The band of the bend of CH bonded to two C and Hf (mixed with the C-C stretch of CH bonded to two C and Hf; umbrella of CH3 bonded to N; the highest in wavenumber of 6 such; 3 modes per cell) at the reacting site before the step O-Hf(C5H5)(NMe2)(OH)* + H2O → O-Hf(C5H5)(OH)2* + HNMe2 (earlier: HfCp(NMe2)3 binds at O-H and loses NMe2 as HNMe2, then H2O replaces the grafted group's NMe2 with OH, releasing HNMe2) on low-cristobalite SiO<sub>2</sub>(101) (single-silanol coverage: 4.9 nm⁻²) (1.6 nm² cell) was studied in DFT-PBEsol (remark: such values missed their lab check in r2SCAN+rVV10), where its harmonic vibrational frequency (intensity-weighted average) equals 1419 1/cm.